Calculated properties

HISS run on PtNi₂Cu₃ [P3m1], (112̄0) facet, 6.5 Å thick finished: calculated band gap = 0.00 eV
r2SCAN+SOC run on NbPt₃Al₂ [P4/mmm], (101) facet, 13.7 Å thick finished: calculated band gap = 0.00 eV
hybrid DFT (HSE06) run on HfTa₅W₆ [Immm] finished: calculated band gap = 0.00 eV
DFT (LDA) run on Co2Hf3Si4 [C2/m] finished: calculated band gap = 0.00 eV
hybrid DFT (HSE06) run on Ti₄NbGe₃ [I4/mcm], (101) facet, 11.3 Å thick finished: calculated band gap = 0.00 eV
mTASK run on WMoS3Se [Pmc21], sheet, 1 layer finished: calculated band gap = 2.02 eV
HISS run on VNi₂Zn [P4/mmm], (110) facet, 5.4 Å thick finished: calculated band gap = 0.00 eV
rVV10 run on Pd₄Te [P4̄2₁c] finished: calculated band gap = 0.00 eV
SOGGA run on Y₆Ir₃Co₂NiZn₃ [Imm2] finished: calculated band gap = 0.00 eV
DFT (r2SCAN) run on Ca₂MoWO₈ [P2/c] finished: calculated band gap = 3.88 eV
hybrid DFT (HSE06) run on K2NaCrH6 [Fm-3m], (110) surface, 5.7 Å film finished: calculated band gap = 4.02 eV
hybrid DFT (HSE06) run on Nb2O2F3 [C2/c], (001) surface, 13.4 Å film finished: calculated band gap = 0.00 eV
HSE06+D3 run on Sn₃S₅Se [P31m], two-dimensional crystal, number of layers: 1 finished: calculated band gap = 2.32 eV
HISS+SOC run on Cs₂TlCl₅ [I4mm], (100) facet, 15.4 Å thick finished: calculated band gap = 4.09 eV
DFT (PBEsol) run on Pt8Pd [I4/mmm], (110) surface, 5.9 Å film finished: calculated band gap = 0.00 eV
hybrid DFT (HSE06) run on Nb2MnPd [P4/mmm], (110) surface, 8.1 Å film finished: calculated band gap = 0.00 eV
DFT (r2SCAN) run on TiTa₂Si₅Ge [C2] finished: calculated band gap = 0.00 eV
r2SCAN0 run on Ca₆HfS₈ [Fm3̄m] finished: calculated band gap = 4.26 eV
hybrid DFT (HSE06) run on LaZnPO [P4/nmm], (101) facet, 7.3 Å thick finished: calculated band gap = 1.99 eV [observed: bulk LaZnPO (P4/nmm): band gap = 1.5 eV (approximate)]
DFT (r2SCAN) run on Au3GaSn [P21/m], (010) surface, 6.3 Å film finished: calculated band gap = 0.00 eV
hybrid DFT (HSE06) run on Sr₄Mg₃ [I4/mmm], (101) facet, 8.1 Å thick finished: calculated band gap = 0.00 eV
hybrid DFT (HSE06) run on monoclinic wolframite-type CuWO₄ (remark: not the ground state) finished: calculated band gap = 3.07 eV [observed: CuWO4 (P-1): band gap = 2.3 eV]
HISS run on In₄GaTe₃Se₂ [R3̄m], (112̄0) facet, 8.4 Å thick finished: calculated band gap = 0.00 eV
hybrid DFT (HSE06) run on LaTa₂Si₂C [P4/mmm] finished: calculated band gap = 0.00 eV